Calculated properties

- Sc$_{4}$Co$_{2}$Ir [R$\bar{3}$m]: r2SCAN formation energy -0.41 eV per atom
- YRh3Ge2 [Imma]: r2SCAN formation energy -0.88 eV per atom
- Pb5Ga2Cl12 [C2/m]: r²SCAN+rVV10 formation energy -1.24 eV per atom
- Ba$_{2}$Ag$_{2}$Br [R$\bar{3}$m]: r²SCAN+rVV10 formation energy -0.93 eV per atom
- V2Cr4Si5 [Ibam]: r2SCAN formation energy -0.35 eV per atom
- C$_{16}$H$_{14}$O$_{4}$S [P$\bar{1}$]: r²SCAN+rVV10 formation energy -0.21 eV per atom
- Rb$_{3}$CaCd$_{2}$F$_{9}$ [P$\bar{3}$m1]: r2SCAN formation energy -3.05 eV per atom
- La$_{4}$MgAg$_{3}$ [Pmmm]: r2SCAN formation energy -0.21 eV per atom
- NiHf$_{3}$S$_{6}$ [R$\bar{3}$]: r2SCAN formation energy -1.55 eV per atom
- AuSbF$_{6}$ [P$\bar{1}$]: r2SCAN formation energy -1.96 eV per atom
- Zr$_{2}$TiNi$_{4}$P$_{4}$ [Pm]: r2SCAN formation energy -1.04 eV per atom
- Mn$_{3}$Ni$_{2}$Si [Fd$\bar{3}$m]: r2SCAN formation energy -0.41 eV per atom
- Ti$_{2}$Te [Pnnm]: r2SCAN formation energy -0.52 eV per atom
- C$_{6}$H$_{10}$N$_{4}$ [P2$_{1}$/c]: r²SCAN+rVV10 formation energy -0.14 eV per atom
- InPO$_{4}$ [C222$_{1}$]: r2SCAN formation energy -2.14 eV per atom
- CsTl$_{2}$HgCl$_{5}$ [I4/mcm]: r²SCAN+rVV10 formation energy -1.37 eV per atom
- Mg$_{6}$GaGe$_{2}$ [Immm]: r2SCAN formation energy -0.26 eV per atom
- Mg$_{2}$RuGa [P6$_{3}$/mmc]: r2SCAN formation energy -0.21 eV per atom
- Pd$_{4}$Pt$_{3}$Zn$_{2}$ [C2/m]: r2SCAN formation energy -0.32 eV per atom
- TiRhGe [P-62m]: r2SCAN formation energy -0.81 eV per atom
- C$_{12}$H$_{17}$ClO$_{3}$ [P$\bar{1}$]: r²SCAN+rVV10 formation energy -0.29 eV per atom
- Na$_{3}$TbBi$_{2}$Se$_{6}$ [C2/m]: r²SCAN+rVV10 formation energy -1.24 eV per atom
- C$_{13}$H$_{14}$Cl$_{2}$N$_{4}$OZn [P2/c]: r²SCAN+rVV10 formation energy -0.25 eV per atom
- Li$_{4}$PdCrO$_{6}$ [C2]: r2SCAN formation energy -1.83 eV per atom
- LiTlS2 [Pna21]: r2SCAN formation energy -0.76 eV per atom
- ZrFe$_{2}$SiC [Cmcm]: r2SCAN formation energy -0.44 eV per atom
- CoP2O7 [P-1]: r²SCAN+U formation energy -1.87 eV per atom
- Co$_{2}$PuCl$_{8}$ [P$\bar{1}$]: r²SCAN+U+rVV10 formation energy -1.47 eV per atom
- Ba3Rh2H12 [P-3m1]: r2SCAN formation energy -0.60 eV per atom
- CaCoTe$_{2}$O$_{8}$ [Cmmm]: r²SCAN+U formation energy -1.55 eV per atom
- Ba$_{2}$MgAu$_{7}$ [P$\bar{4}$m2]: r2SCAN formation energy -0.57 eV per atom
- Rb2Nb3O5Cl7 [C2/c]: r2SCAN formation energy -2.33 eV per atom